Simulation summary

HSE06-D3(BJ)//r²SCAN+rVV10 predicts that the ligand transfer F* + Si(CH3)4 → CH3* + SiF(CH3)3, which hands CH3 to a top Si atom (originally bonded to 3 O and 1 F) on α-cristobalite SiO2(101) at a surface fluorine density of 4.9 nm⁻² (surface unit cell of 1.63 nm²) (remark: r2SCAN+rVV10 missed its lab check on barriers) has an activation energy from the adsorbed state of 2.58 eV, a transition-state energy relative to the separated reactants of 2.19 eV, a reverse barrier height referenced to the adsorbed products of 2.87 eV and an effective activation energy Ea,eff (largest uphill climb from any state to a later one, desorption included) of 2.58 eV.
HSE06-D3(BJ)//r²SCAN+rVV10 predicts that the reaction CH4(g) + H* → CH3* + H2(g) (exchange with a surface group; the two bonds swap partners) at a surface Si atom at a step's edge on H-saturated 4H-SiC(000-1) with single-bilayer steps (surface cell area 2.62 nm²) (remark: not checked against measurements) has an activation energy from the adsorbed state of 3.59 eV, a transition-state energy relative to the separated reactants of 3.40 eV, an Eb,rev referenced to the adsorbed products of 3.09 eV and a maximum uphill energy along the full pathway through desorption, from any state to any later one of 3.59 eV.
ωB97M-V//r²SCAN+rVV10 gives the reaction Hf(NEtMe)4 → HfC12H32N4(H)* (in which the surface's O-H bond parts, with what it took from the surface in brackets; Hf(NEtMe)4 = tetrakis(ethylmethylamido)hafnium) at a full inhibitor layer of acetylacetone (enol) (bound by Hacac + OH* → C5H7O2* + H2O; 3.3 per nm²), less one molecule per cell, on amorphous HfO2 with 6.7×10¹⁴ OH/cm² (1.19 nm² surface unit cell) (remark: not checked against measurements; crowded by its periodic images; one patch of a glass that a learned potential made) an activation barrier from the adsorbed state of 1.15 eV.
r²SCAN on r²SCAN+rVV10 geometries predicts that the reaction Ge-O + H2O → Ge-OH + H-O of one molecule with one Ge-O bond in a-GeO2 (bond with the minimum transition-state energy among those sampled) (remark: barely checked against measurements; a learned potential made the glass; probably about 0.2 eV too low, to judge by coupled cluster on molecules) has an E_act with respect to the molecule's most favorable state next to the bond of 0.54 eV.
r²SCAN+rVV10 gives the reaction H* + H* → H2(g) (recombinative desorption; both atoms leave one Ge atom) with both atoms from the first of two neighbouring top atoms that aren't dimerised (GeH-H and GeH-H) on H-covered Ge(001)-2×1, strained by −1.5% in its plane (2.48 nm² cell) (remark: this method missed its lab check on barriers) a reaction barrier of 1.66 eV and an Eb,rev referenced to the adsorbed products of 0.62 eV.
RPBE//r²SCAN+rVV10 gives the reaction N-Zr(NMe2)3* + NH3 → N-Zr(NH2)(NMe2)2* + HNMe2 (co-reactant's ligand exchange; following N-H* + Zr(NMe2)4 → N-Zr(NMe2)3* + HNMe2; the grafted Zr is bonded to one NH and one NH2 of the surface) on β-Si3N4(0001) with 6.0 NH2 and 6.0 NH per nm² (1.50 nm² cell) (remark: r2SCAN+rVV10 missed its lab check on barriers; the saddle covers only part of the step) an activation energy from the adsorbed state of 1.23 eV, a transition-state energy relative to the separated reactants of 0.90 eV and an Eb,rev referenced to the adsorbed products of 0.92 eV.
HSE06-D3(BJ)//r²SCAN+rVV10 predicts that the reaction O-H* + (O)2Ti(OiPr)2* → (O)3Ti(OiPr)* + iPrOH (later ligand exchange; following O-H* + Ti(OiPr)4 → O-Ti(OiPr)3* + iPrOH and then O-H* + O-Ti(OiPr)3* → (O)2Ti(OiPr)2* + iPrOH; the grafted Ti is bonded to two O of the surface) on hydroxylated anatase TiO2(001) (4.7 terminal OH nm⁻²) (surface cell area 1.28 nm²) (remark: r2SCAN+rVV10 missed its lab check on barriers; may be largely strain) has a reaction barrier of 0.53 eV, an Eb,rev referenced to the adsorbed products of 0.11 eV and a maximum uphill energy along the full pathway through desorption, from any state to any later one of 1.17 eV.
rev-vdW-DF2//r²SCAN+rVV10 gives the reaction O-H* + butanal → O-(butanal·H)* on TiN(111), with a full layer of O in the places of the next N, and H on one O in three (0.93 nm² cell) (remark: r2SCAN+rVV10 missed its lab check on barriers) an activation barrier from the adsorbed state of 0.38 eV and a transition-state energy relative to the separated reactants of -0.32 eV.
HSE06-D3(BJ)//r²SCAN+rVV10 with a ωB97M-V cluster correction predicts that the etch step (*Si)SiH3 → *SiH + SiH2(g) (SiH2 leaving; once the site has reacted with 2 H2) on H-Si(100) surface (2×1, 1 H on each dimer atom) (1.18 nm² supercell) (remark: r2SCAN+rVV10 missed its lab check on barriers; a lower path may exist; the products lie above the transition state; the saddle covers only part of the step) has an activation barrier of 1.75 eV and a largest forward energy span between any two states of the reaction profile, including desorption of 2.57 eV.
rev-vdW-DF2//r²SCAN+rVV10 predicts that the reaction Si2H6(g) → SiH3* + SiH3* (dissociative adsorption; SiH3 goes to the As atom and SiH3 to the Si atom) at the two atoms of one dimer (bare Si and bare As) on 2×1-reconstructed Si(001), otherwise H-terminated (surface cell area 2.36 nm²) (remark: r2SCAN+rVV10 missed its lab check on barriers) has an activation energy from the adsorbed state of 0.46 eV, a transition-state energy relative to the separated reactants of 0.10 eV, a reverse activation energy of 0.69 eV and an overall activation energy, largest rise from any state to a later one of 0.46 eV.
HSE06-D3(BJ)//r²SCAN+rVV10 gives the reaction SiCl3* + H* → SiCl2* + HCl(g) (elimination from an adsorbed fragment; the group's Cl leaves with the other site's H, and its Si atom bonds to that site) at two bonded surface atoms (Ge-SiCl3 and Ge-H) on otherwise H-covered Si(110) (1.25 nm² cell) (remark: not checked against measurements; the saddle may be that of another motion) an energy barrier of 2.60 eV and a reverse activation barrier Ea,r with respect to the adsorbed products of 0.44 eV.
RPBE//r²SCAN+rVV10 gives the reaction CH3(g) + H* → CH4(g) (abstraction by a radical) at a surface C atom on H-covered diamond(111) (surface cell area 0.88 nm²) (remark: r2SCAN+rVV10 missed its lab check on barriers) an activation energy from the adsorbed state of 0.43 eV, a transition-state energy relative to the separated reactants of 0.48 eV, an Eb,rev referenced to the adsorbed products of 0.86 eV and a maximum uphill energy along the full pathway through desorption, from any state to any later one of 0.48 eV.
optB88-vdW//r²SCAN+rVV10 predicts that the reaction iPrOH → OiPr* + H* (by O-H scission; iPrOH = isopropanol) on clean Mo(110) surface (1.12 nm² surface unit cell) (remark: r2SCAN+rVV10 missed its lab check on barriers) has an activation barrier from the adsorbed state of 0.31 eV and a transition-state energy relative to the separated reactants of -0.77 eV.
r²SCAN+rVV10 gives the reaction AlH3(NMe3) → AlH2(NMe3)* + H* (AlH3(NMe3) = trihydrido(trimethylamine)aluminium) on bare Ru(0001) (1.01 nm² cell) (remark: this method missed its lab check on barriers) an activation barrier from the adsorbed state of 0.11 eV and a transition-state energy relative to the separated reactants of -4.58 eV.
RPBE//r²SCAN+rVV10 gives the reaction O-H* + BCl3 → O-BCl2* + HCl (first ligand exchange) on hydroxyl-covered α-Al2O3(0001) surface bearing 15.3 bridging OH groups nm⁻² (surface cell area 1.37 nm²) (remark: r2SCAN+rVV10 missed its lab check on barriers) an activation energy from the adsorbed state of 0.38 eV and a transition-state energy relative to the separated reactants of 0.06 eV.
r²SCAN+rVV10 predicts that the reaction AsH3(g) → AsH2* + H* (dissociative adsorption; AsH2 goes to the Ga atom and H to the As atom) at two top atoms that surface each other across a trough (bare Ga and bare As) on clean (110) face of GaAs (surface cell area 1.35 nm²) (remark: this method missed its lab check on barriers) has an activation energy from the adsorbed state of 0.44 eV, a transition-state energy relative to the separated reactants of -0.22 eV and a reverse activation energy of 0.23 eV.